First-principles data

Within AFQMC on cohesion (with the RPA's size correction), tetragonal BaMoO4 is found to have a cohesive energy from auxiliary-field quantum Monte Carlo of 5.906 eV per atom and a proportion of the cohesion energy arising from correlation effects of 49 %.